Calculated properties

## tetragonal MgP2 [P4_32_12], Te(P) center (site 1 of 2), 1 in 32
r2SCAN results
lattice constant a: 5.340 Å
lattice constant c: 19.67 Å
mean distance from the doped site to its 2 nearest neighbours: 2.592 Å
change in volume per atom: 1.295 %

## Ag3Al7 [C2/m]
r2SCAN results
lattice constant a: 20.32 Å
lattice constant b: 2.910 Å
lattice constant c: 5.606 Å
density: 5.201 g/cm³
mean distance to the nearest neighbour: 2.794 Å
β of the conventional cell: 99.17 °

## trigonal InAg2Au [P-3m1]
r2SCAN results
lattice constant a: 3.061 Å
lattice constant c: 9.319 Å
density: 11.59 g/cm³
mean distance to the nearest neighbour: 2.896 Å
shortest distance between two atoms: 2.868 Å

## Nb3Si2 [P4/mbm], Mn substituting for Nb (6-fold site), 1 in 18
r2SCAN results
lattice constant a: 6.731 Å
lattice constant c: 3.486 Å
mean distance from the doped site to its 6 nearest neighbours: 2.583 Å
change in volume per atom: -0.552 %